r²SCAN on r²SCAN+rVV10 geometries predicts that a surface Cu atom (bonded to H and 9 Cu; level with the adsorbate-free surface's top heavy atom; one of 2 alike) beside the adsorbed product of the step OH* → O* + H* (earlier: OH is adsorbed alone) on bare Cu(111) slab (θ = 1.14 nm⁻²) (remark: the product may have lower forms) has a Q_Bader of Cu (ground state) of 0.07 e and a QTAIM charge of Cu in the presence of the core hole, including the hole's charge of 0.56 e.